r²SCAN ΔSCF on r²SCAN+rVV10 geometries predicts that a C atom (bonded to H, 2 C and Ru; one of 8 alike) of intact adsorbed RuCp2 on clean monoclinic HfO2(001) surface (adsorbed at a surface density of 0.95 × 10¹⁴ per cm²) (remark: its lab check passed, but had no case like this; the surface is metastable, as it has a lower form; a bond of the surface opens) has a binding energy Eb of the carbon 1s level with respect to the vacuum level of the surface without adsorbates (calibrated to one measured line) of 290.67 eV.
r²SCAN ΔSCF on r²SCAN+rVV10 geometries gives a C atom (bonded to 3 H and C; 1.8 Å above the adsorbate-free surface's top heavy atom; one of 2 alike) of intact adsorbed GaEt3 on (0001)-oriented β-Si3N4 with surface concentrations of 6.0 × 10¹⁴ OH/cm² and 6.0 × 10¹⁴ NH/cm² (adsorbed at a surface density of 0.67 × 10¹⁴ per cm²) (remark: its lab check passed, but had no case like this; the surface is metastable, as it has a lower form) a binding energy Eb of the carbon 1s level with respect to the vacuum level of the surface without adsorbates (calibrated to one measured line) of 289.53 eV.
PBEsol ΔSCF on r²SCAN+rVV10 geometries gives a C atom (bonded to H and 2 C) of intact adsorbed hexafluoroacetylacetone (enol) on bixbyite In2O3 exposing an adsorbate-free (111) plane (adsorbed at a surface density of 0.56 × 10¹⁴ per cm²) (remark: its lab check passed, but had no case like this) a binding energy Eb of the carbon 1s level with respect to the vacuum level of the surface without adsorbates (calibrated to one measured line) of 289.43 eV.
HSE06 ΔSCF on r²SCAN+rVV10 geometries predicts that a C atom (in C4H9S; bonded to 3 H and C) of reacted BuSH (split into C4H9S (on Zr) and H (on O)) on bare monoclinic ZrO2(-111) (coverage 0.75 per nm²) (remark: its lab check passed, but had no case like this; other products may be lower) has a binding energy Eb of the carbon 1s level with respect to the vacuum level of the surface without adsorbates (calibrated to one measured line) of 289.90 eV.
LAK ΔSCF on r²SCAN geometries predicts that an added C atom (bonded to 2 O at 1.27 to 1.30 Å and 1 N at 1.32 Å; 1.3 Å outside the electrode's outer plane) at interstitial C (1.3 Å outside the electrode's outer plane) in a stack of m-ZrO2(010) with TiN(001) top and bottom electrodes and 5.5 additional O atoms per nm² (remark: atoms' shifts narrowly missed their lab check; one small model of the interface; the oxide's binding energies are probably too high) has a Fermi-level-referenced C 1s binding energy (calibrated with one measured line) of 288.20 eV.
HSE06 ΔSCF on r²SCAN+rVV10 geometries gives a C atom (bonded to 2 H, O and C; one of 3 alike) of intact adsorbed Al(OEt)3 on α-cristobalite SiO2(101) with 4.9 single silanols per nm² (coverage 0.61 per nm²) (remark: its lab check passed, but had no case like this) a binding energy Eb of the carbon 1s level with respect to the vacuum level of the surface without adsorbates (calibrated to one measured line) of 291.72 eV.
r²SCAN ΔSCF on r²SCAN+rVV10 geometries predicts that a C atom (bonded to 3 H and C; one of 2 alike) of intact adsorbed Ru(EtCp)2 on clean (111) surface of Cu2O (adsorbed at a surface density of 0.81 × 10¹⁴ per cm²) (remark: its lab check passed, but had no case like this; another termination may be more stable; the surface is metastable, as it has a lower form) has a binding energy Eb of the carbon 1s level with respect to the vacuum level of the surface without adsorbates (calibrated to one measured line) of 289.96 eV.
RPBE ΔSCF on r²SCAN+rVV10 geometries predicts that a C atom (in C9H17N2Zr; bonded to 3 H and N; one of 4 alike) of reacted ZrCp(NMe2)3 (split into C9H17N2Zr (on Si and Ti) and C2H6N (on Ti)) on bare, unpassivated (001) surface of the C54 polymorph of TiSi2 (adsorbed at a surface density of 0.64 × 10¹⁴ per cm²) (remark: its lab check passed, but had no case like this; the thin slab distorts; the surface is metastable, as it has a lower form; other products may be lower) has a C 1s BE (vs. EF, one-point calibration to experiment) of 285.48 eV.
PBEsol ΔSCF on r²SCAN+rVV10 geometries gives a C atom (in C12H33HfN4, which has no bond to the surface; bonded to 3 H and N; C-N 1.45 Å; one of 3 alike) of reacted Hf(NEtMe)4 (turned into C12H33HfN4 (with H from the slab, with no bond to the surface)) on Ru(0001) with 1 ML of H in fcc sites (adsorbed at a surface density of 0.63 × 10¹⁴ per cm²) (remark: its lab check passed, but had no case like this; other products may be lower; the hole is probably overscreened in this small cell; a charge-transfer final state, so the main line may lie higher) a C 1s BE (vs. EF, one-point calibration to experiment) of 286.98 eV.
r²SCAN ΔSCF on r²SCAN+rVV10 geometries gives a C atom (bonded to H, O and 2 C) of intact adsorbed AlMe2(OiPr) on bare anatase TiO2(101) (coverage 0.86 per nm²) (remark: its lab check passed, but had no case like this) a binding energy Eb of the carbon 1s level with respect to the vacuum level of the surface without adsorbates (calibrated to one measured line) of 291.55 eV.
r²SCAN ΔSCF on r²SCAN+rVV10 geometries gives a C atom (bonded to H, 2 C and Ru; C-C 1.44 to 1.51 Å, C-Ru 2.15 Å; one of 2 alike) of intact adsorbed (benzene)(1,3-cyclohexadiene)ruthenium on adsorbate-free W(110) (adsorbed at a surface density of 0.88 × 10¹⁴ per cm²) (remark: its lab check passed, but had no case like this; partly dissociated, with a bond stretched by over 18%) a C 1s BE (vs. EF, one-point calibration to experiment) of 283.81 eV.
PBEsol ΔSCF on r²SCAN+rVV10 geometries gives a C atom (in C2H4; bonded to 2 H and C, and to Rh of the surface; one of 2 alike) of the adsorbed product of the step Et* → CH2=CH2* + H* (earlier: Et is adsorbed alone) on adsorbate-free Rh(111) (adsorbed at a surface density of 1.01 × 10¹⁴ per cm²) (remark: the product may have lower forms) a C 1s BE (vs. EF, one-point calibration to experiment) of 283.77 eV.
HSE06 ΔSCF on r²SCAN+rVV10 geometries predicts that a C atom (bonded to 2 H, N and C) of intact adsorbed AlH3(NEtMe2) on hydroxylated α-Al2O3 (0001) facet with bridge-bonded OH at a surface concentration of 15.3/nm² (adsorbed at a surface density of 0.73 × 10¹⁴ per cm²) (remark: its lab check passed, but had no case like this) has a binding energy Eb of the carbon 1s level with respect to the vacuum level of the surface without adsorbates (calibrated to one measured line) of 290.92 eV.
r²SCAN ΔSCF on r²SCAN+rVV10 geometries predicts that a C atom (in C3H9Pt; bonded to 3 H and Pt; C-Pt 2.20 Å) of reacted Pt(MeCp)Me3 (split into C3H9Pt (on Al) and C6H7 (on Al)) on bare Al(111) (coverage 0.91 per nm²) (remark: its lab check passed, but had no case like this; other products may be lower) has a C 1s BE (vs. EF, one-point calibration to experiment) of 283.84 eV.
HSE06 ΔSCF on r²SCAN+rVV10 geometries predicts that a C atom (in C7H12NOZr; bonded to H, 2 C and Zr; one of 5 alike) of the adsorbed product of the step O-Zr(C5H5)(NMe2)2* + H2O → O-Zr(C5H5)(NMe2)(OH)* + HNMe2 (earlier: ZrCp(NMe2)3 binds at O-H and loses NMe2 as HNMe2) on amorphous InGaZnO4 with 6.9 OH per nm² (coverage 0.86 per nm²) (remark: its lab check passed, but had no case like this; one small patch, and a learned potential made the glass; the surface is metastable, as it has a lower form; the product may have lower forms) has a binding energy Eb of the carbon 1s level with respect to the vacuum level of the surface without adsorbates (calibrated to one measured line) of 289.28 eV.
PBEsol ΔSCF on r²SCAN+rVV10 geometries gives a C atom (in C5H7NiO2; bonded to H and 2 C) of the adsorbed product of the step Si-H* + Ni(acac)2 → Si-Ni(acac)* + Hacac on Si(100)-(2×1) with the dangling bond of every dimer atom saturated by one H (adsorbed at a surface density of 0.85 × 10¹⁴ per cm²) (remark: its lab check passed, but had no case like this; the product may have lower forms) a binding energy Eb of the carbon 1s level with respect to the vacuum level of the surface without adsorbates (calibrated to one measured line) of 288.47 eV.
PBEsol ΔSCF on r²SCAN+rVV10 geometries gives a C atom (in C2H6Al; bonded to 3 H and Al; one of 2 alike) of the adsorbed product of the step Si-H* + AlMe3 → Si-AlMe2* + CH4 on hydrogen-passivated Si0.5Ge0.5(100)-2×1 surface (one H on each dimer atom) (adsorbed at a surface density of 0.82 × 10¹⁴ per cm²) (remark: its lab check passed, but had no case like this; one random arrangement of the alloy; the product may have lower forms) a binding energy Eb of the carbon 1s level with respect to the vacuum level of the surface without adsorbates (calibrated to one measured line) of 288.55 eV.
r²SCAN ΔSCF on r²SCAN+rVV10 geometries gives a C atom (bonded to H and 2 C, and to Ir of the surface; one of 3 alike) of intact adsorbed CpH on 0.25 ML O(fcc)/Ir(111)-(2×2) (adsorbed at a surface density of 0.98 × 10¹⁴ per cm²) (remark: its lab check passed, but had no case like this; a bond of the surface opens) a C 1s BE (vs. EF, one-point calibration to experiment) of 283.76 eV.
RPBE ΔSCF on r²SCAN+rVV10 geometries gives a C atom (in CH3; bonded to 3 H, and to 3 Ta of the surface) of reacted Pt(MeCp)Me3 (split into C8H13Pt (on Ta) and CH3 (on Ta)) on adsorbate-free Ta(110) (adsorbed at a surface density of 0.81 × 10¹⁴ per cm²) (remark: its lab check passed, but had no case like this; other products may be lower) a C 1s BE (vs. EF, one-point calibration to experiment) of 284.04 eV.
RPBE ΔSCF on r²SCAN+rVV10 geometries gives a C atom (bonded to 3 F and C; C-F 1.33 to 1.35 Å, C-C 1.53 Å) of intact adsorbed hexafluoroacetylacetone (enol) on adsorbate-free Pt(111) (adsorbed at a surface density of 0.94 × 10¹⁴ per cm²) (remark: its lab check passed, but had no case like this) a C 1s BE (vs. EF, one-point calibration to experiment) of 290.69 eV.
r²SCAN ΔSCF on r²SCAN+rVV10 geometries predicts that a C atom (in C5H16NSi, which has no bond to the surface; bonded to 3 H and Si; C-Si 1.85 Å; one of 2 alike) of reacted SiMe3(NMe2) (turned into C5H16NSi (with H from the slab, with no bond to the surface)) on GaAs(100)-(2×2), ending in As dimers with one H each (adsorbed at a surface density of 0.78 × 10¹⁴ per cm²) (remark: its lab check passed, but had no case like this; other products may be lower) has a binding energy Eb of the carbon 1s level with respect to the vacuum level of the surface without adsorbates (calibrated to one measured line) of 289.78 eV.
r²SCAN ΔSCF on r²SCAN+rVV10 geometries gives a C atom (in C12H10Co2O6; bonded to O and Co; one of 3 alike) of reacted dicobalt hexacarbonyl tert-butylacetylene (rearranged) on clean (10-10) surface of AlN (adsorbed at a surface density of 0.59 × 10¹⁴ per cm²) (remark: its lab check passed, but had no case like this; other products may be lower; less sure, as electrons probably drifted into a level that the hole pulls down) a binding energy Eb of the carbon 1s level with respect to the vacuum level of the surface without adsorbates (calibrated to one measured line) of 292.24 eV.
PBEsol ΔSCF on r²SCAN+rVV10 geometries predicts that a C atom (bonded to H and 2 C, and to Cu of the surface; one of 3 alike) of intact adsorbed Ru(EtCp)2 on adsorbate-free Cu(100) (adsorbed at a surface density of 0.99 × 10¹⁴ per cm²) (remark: its lab check passed, but had no case like this; partly dissociated, with a bond stretched by over 18%) has a C 1s BE (vs. EF, one-point calibration to experiment) of 284.33 eV.
PBEsol ΔSCF on r²SCAN+rVV10 geometries predicts that a C atom (in C2H6N; bonded to 3 H and N; C-N 1.46 Å) of reacted SiH(NMe2)3 (split into C4H12N2Si (on Ga and O), H (on Ga) and C2H6N (on Ga)) on bare β-Ga2O3(010) (coverage 0.73 per nm²) (remark: its lab check passed, but had no case like this; the surface is metastable, as it has a lower form; other products may be lower) has a binding energy Eb of the carbon 1s level with respect to the vacuum level of the surface without adsorbates (calibrated to one measured line) of 290.53 eV.